Compound & Symmetry & System & Functional & Result \\
\hline
La$_{2}$SnBr$_{2}$ & R$\bar{3}$m, rhombohedral & - & CAM-B3LYP & calculated lowest direct band-gap energy E$_{dir}$ 3.734 eV \\
Rb3RhH6 & Fm-3m & at 3 GPa & DFT-LDA & calculated lowest direct band-gap energy E$_{dir}$ 3.072 eV \\
Ta$_{2}$NbSbO$_{10}$ & Pm, monoclinic & +4.5% biaxial strain in the (010) plane & PBE0@PBE & calculated lowest direct band-gap energy E$_{dir}$ 4.390 eV \\
Pb$_{3}$Mg$_{2}$Se$_{5}$ & R$\bar{3}$m, rhombohedral & - & HSE06 hybrid DFT & calculated lowest direct band-gap energy E$_{dir}$ 1.070 eV \\
H$_{6}$SeSBr$_{2}$ & R3m, rhombohedral & +1% biaxial strain in the (0001) plane, other dimensions held & HSE06+D3 & calculated lowest direct band-gap energy E$_{dir}$ 5.542 eV; harmonic mean of the directional hole effective masses 0.868 m₀ \\
BaSiBr$_{6}$ & Fm$\bar{3}$m, cubic & - & RS-DDH & calculated lowest direct band-gap energy E$_{dir}$ 4.067 eV \\
La2TaNbO8 & P2 & +2.25% shear strain between [100] and [010] & evGW0@PBEsol & calculated lowest direct band-gap energy E$_{dir}$ 6.058 eV \\
Ac$_{2}$SeTeH$_{2}$ & P$\bar{3}$m1, trigonal & - & M06-SX & calculated lowest direct band-gap energy E$_{dir}$ 3.027 eV \\